{"compound": "RbSnTe3", "space_group": "P-1", "method": "r2SCAN+rVV10", "ΔHf [eV per atom]": -0.55}
{"compound": "Cr2O4Zn", "space_group": "Fd-3m", "method": "DFT (r2SCAN)", "ΔHf [eV per atom]": -2.29, "expt.": "formation enthalpy -1554 kJ/mol (298 K)"}
{"compound": "Fe9O24Ti7", "space_group": "P1", "method": "r2SCAN+U+rVV10", "remark": "the magnetic order is undecided", "largest site-resolved magnetic moment [μB]": 3.92, "volume magnetization μ0M [T]": 0.78, "magnetic energy difference ΔE = E_other − EFM (lowest-energy other order) [meV per magnetic atom]": -33}
{"compound": "La6Si2Zn", "space_group": "Ama2", "system": "(100) face", "method": "DFT (r2SCAN)", "γ_surf [J m-2]": 0.85}
{"compound": "pyrochlore Mn2O7Sc2", "method": "hybrid DFT (HSE06)", "highest zone-centre vibrational wavenumber from HSE06, excluding the LO shift [cm^-1]": 810, "absolute Raman efficiency of the dominant line above 50 cm⁻¹ at the HSE06 level [10⁻⁹ per cm and steradian]": 691.1, "total Raman scattering efficiency above 50 cm⁻¹ (HSE06, LO modes excluded) [10⁻⁹ per cm and steradian]": 1431.1, "fraction of the total integrated Raman intensity in the strongest peak (HSE06) [%]": 48, "wavenumber of the most intense Raman band calculated with HSE06 [cm^-1]": 537}
{"compound": "Br6HfV", "space_group": "P-31m", "system": "(10-10) face", "method": "r2SCAN+U", "VBM depth below vacuum [eV]": 6.33}
{"compound": "HfSnTe3", "space_group": "Pnma", "method": "hybrid DFT (HSE06)", "computed minimum direct band gap [eV]": 0.74}
{"compound": "orthorhombic B4Fe", "method": "DFT (r2SCAN)", "ΔHf [eV per atom]": -0.09}
{"compound": "MgO4Zn3", "space_group": "Pmn21", "system": "temperature: 300, grain: 20", "method": "DFT (r2SCAN)", "lattice thermal conductivity along [001] at 300 K obtained by solving the BTE with r2SCAN force constants [W m-1 K-1]": 30.30}
{"compound": "Ca3MgTe4", "space_group": "Cmmm", "system": "(201) surface", "method": "DFT (r2SCAN)", "γ_surf [J m-2]": 0.32}
{"compound": "RbS8Sb5", "space_group": "Cm", "method": "HSE06 with spin-orbit coupling where it matters, at 300 K", "HSE06 hole DOS mass [mₑ]": 3.20}
{"compound": "Lu3MgC", "space_group": "Pm-3m", "method": "DFT (r2SCAN)", "net spin moment [μ_B/atom]": 0.19}